Calculated properties

## AsNaTe2Zr2 in R-3m, hafnium replacing zirconium (HfZr), site fraction 1/8
r2SCAN+SOC results
density of states within about 0.4 eV of the Fermi level: 0.293 states/eV per atom

## TiAu4Zn3 intermetallic in P4/mmm, neutral gold-on-titanium antisite (AuTi), supercell of 32 atoms
GGA-PBEsol results
density of states within about 0.4 eV of the Fermi level: 0.466 states/eV per atom

## rhodium gallium germanide (Rh5Ga2Ge) in Pbam, neutral gallium-on-rhodium antisite (GaRh) (next to 4 Ga, 1 Ge and 8 Rh), supercell of 32 atoms
HSEsol results
density of states within about 0.4 eV of the Fermi level: 0.350 states/eV per atom

## niobium molybdenum sulfide (NbMo3S8), neutral molybdenum vacancy (VMo) (site 3 of 3) in a sheet, supercell of 36 atoms
GFN1-xTB (tight binding) results
density of states within about 0.4 eV of the Fermi level: 0.567 states/eV per atom

## ordered V2Al0.5Ga2.5 in P1
v2-sregTM results
density of states within about 0.4 eV of the Fermi level: 0.473 states/eV per atom

## InSb5Te9 in Cm
LDA results
density of states within about 0.4 eV of the Fermi level: 0.188 states/eV per atom

## strontium aluminum tin oxide (Sr3Al2SnO9) in P-3m1, silicon replacing aluminum (SiAl), x_Si = 16.7%
HSE results
remark: doubtful: the average over energy may be far from the value at the Fermi level itself, and can even change the other way
density of states within about 0.4 eV of the Fermi level: 0.385 states/eV per atom

## Fe5CoPt2 in I4/mmm, neutral Fe-on-Pt antisite, 32-atom cell
r²SCAN results
density of states within about 0.4 eV of the Fermi level: 0.805 states/eV per atom
spin polarisation near the Fermi level: -67.92 %
net spin moment of the cell: 70.38 μB
largest spin moment on one atom: 2.986 μB

## ordered Sn0.4Ge0.6 in Cm, neutral germanium vacancy (VGe) (next to 3 Ge and 1 Sn), supercell of 30 atoms
WC results
remark: doubtful: a label or description may not fit the structure that was computed
density of states within about 0.4 eV of the Fermi level: 0.243 states/eV per atom

## ReS2Se6W3 in Pm, neutral selenium vacancy (VSe) (site 5 of 6), supercell of 24 atoms
HSE results
density of states within about 0.4 eV of the Fermi level: 0.051 states/eV per atom

## NbWSnS6, P substituting for S (next to 2 Nb and 1 W) in a sheet, 1 in 30
mBEEF results
density of states within about 0.4 eV of the Fermi level: 0.269 states/eV per atom

## Ta3NbCr3 intermetallic in P-6m2
GGA-PBEsol results
density of states within about 0.4 eV of the Fermi level: 0.877 states/eV per atom
energy of mixing from Ta4Cr3 and Nb4Cr3 in the P6/mmm structure: 1.666 meV/atom

## ordered TaWS3.5Se0.5 in Cm, antimony replacing sulfur (SbS) (site 7 of 7), site fraction 1/21
r2SCAN+D3(BJ) results
density of states within about 0.4 eV of the Fermi level: 0.315 states/eV per atom

## MgNiP in P63/mmc, B substituting for P, 1 in 8
HISS results
density of states within about 0.4 eV of the Fermi level: 0.349 states/eV per atom

## titanium vanadium carbide (Ti2V3C4) in C2/m, tungsten replacing vanadium (W(V)) (5-fold site), site fraction 1/9
HSE results
density of states within about 0.4 eV of the Fermi level: 0.294 states/eV per atom

## V2Mo2Ge3Si5 in Amm2, Mn substituting for V (next to 3 Ge and 7 Si), 1 in 6
LDA results
density of states within about 0.4 eV of the Fermi level: 0.346 states/eV per atom

## yttrium rhodium silicide (Y2Rh3Si) in R-3m, neutral boron interstitial defect (B(i)), supercell of 24 atoms
HISS results
density of states within about 0.4 eV of the Fermi level: 0.319 states/eV per atom

## titanium nickel silicide (TiNi2Si6) in P-3m1, scandium replacing titanium (ScTi), site fraction 1/4
HSE results
density of states within about 0.4 eV of the Fermi level: 0.236 states/eV per atom

## RhPt5Zn6 intermetallic in P2/m, neutral platinum vacancy (VPt) (next to 4 Pt and 8 Zn), supercell of 24 atoms
r²SCAN results
density of states within about 0.4 eV of the Fermi level: 0.262 states/eV per atom

## Ti4Si2CdSb5 in C2, close pair
HSE results
density of states within about 0.4 eV of the Fermi level: 0.420 states/eV per atom

## Fe2Pt3Ni3 intermetallic in F222, neutral nickel-on-platinum antisite (NiPt) (next to 4 Fe, 4 Ni and 4 Pt), supercell of 32 atoms
r²SCAN results
density of states within about 0.4 eV of the Fermi level: 0.636 states/eV per atom
spin polarisation near the Fermi level: -58.44 %
net spin moment of the cell: 41.67 μB
largest spin moment on one atom: 3.429 μB

## Fe2RuNi2Cu in C2
r²SCAN results
density of states within about 0.4 eV of the Fermi level: 0.854 states/eV per atom
spin polarisation near the Fermi level: -15.43 %
largest spin moment on one atom: 3.115 μB

## Ta4Al2CN in P-3m1, neutral N interstitial, 32-atom cell
r2SCAN-L results
density of states within about 0.4 eV of the Fermi level: 0.289 states/eV per atom

## tungsten molybdenum tin sulfide (WMo2SnS8) in P-6m2, neutral sulfur-on-molybdenum antisite (SMo), supercell of 48 atoms
rVV10 results
density of states within about 0.4 eV of the Fermi level: 0.202 states/eV per atom

## Pt2Cu3Al4 in P2/m, neutral Cu vacancy (next to 5 Al, 2 Cu and 3 Pt), 36-atom cell
HISS results
density of states within about 0.4 eV of the Fermi level: 0.283 states/eV per atom

## Ca4Pd2Au in R-3m, neutral Pd vacancy, 28-atom cell
r2SCAN+SOC results
density of states within about 0.4 eV of the Fermi level: 0.515 states/eV per atom

## La5Rh2Ge in Fmmm, neutral La-on-Rh antisite, 32-atom cell
r2SCAN+SOC results
density of states within about 0.4 eV of the Fermi level: 0.921 states/eV per atom

## lanthanum telluride (La3Te4) in I-43d, chlorine replacing tellurium (ClTe), site fraction 1/16
OFR2 results
density of states within about 0.4 eV of the Fermi level: 0.778 states/eV per atom

## MgIn9Ga2 intermetallic in P4/mmm, neutral argon interstitial defect (Ar(i)), supercell of 24 atoms
SG4 results
density of states within about 0.4 eV of the Fermi level: 0.401 states/eV per atom

## RuIr7 intermetallic in Fm-3m
r²SCAN results
density of states within about 0.4 eV of the Fermi level: 0.914 states/eV per atom

## CHf2Sb in P6_3/mmc
MS0 results
density of states within about 0.4 eV of the Fermi level: 0.415 states/eV per atom

## Ta2Ir2Au intermetallic in P4/mbm
GGA-PBEsol results
density of states within about 0.4 eV of the Fermi level: 0.598 states/eV per atom